First-principles data

Task: estimate the DFT (r2SCAN) result for near-interface trivalent silicon (two Si back bonds, one O back bond), HfSiO4 on Si(001) (depth 0.7 Å in the Si, upper (001) face against HfSiO4, interface 1) (remark: one site in one model; the same calculation in HSE06 failed its lab check).
Answer: effective correlation energy U (charge 0) 0.75 eV

Q: What does hybrid DFT (HSE06) give for the H interstitial near the SiO2/4H-SiC(1-100) interface (distance to interface 1 = 1.8 Å, in a-SiO2, CN(O) = 1 at q = +1, CN(O) = 1 at q = -1) (remark: one site in one model; the H stays a proton, with its electrons on the stack's own atoms; this method missed its lab check)?
A: The effective correlation energy U (charge 0) is 0.02 eV.